The Ge-Be pair (Ge_Al–Be_Al) in wurtzite aluminum nitride (P63mc) (charge -1, spin 1/2, about Cs symmetry, nucleus: Al with 4 N at 1.89 to 1.91 Å, 2.94 Å from the atom with the most spin, mean of 2 alike, the higher in isotropic coupling's size of 2 such) was studied in r2SCAN on HSE06 geometries (remark: this charge is never the stable one), where its aluminum-27 nuclear quadrupole coupling eQV_zz/h equals -2.01 MHz and its integrated spin magnetization in the atom's Voronoi volume equals 0.030 electrons.
Mg on Al's site next to Y on Al's site in alpha-Al2O3 (R-3c) (charge +1, spin 1, about C1 symmetry, nucleus: Al with 6 O at 1.83 to 2.01 Å, 1.88 Å from the atom with the most spin) was studied in DD-PBE0 on HSE06 geometries, where its aluminum-27 nuclear quadrupole coupling eQV_zz/h equals -2.91 MHz and its integrated spin magnetization in the atom's Voronoi volume equals -0.009 electrons.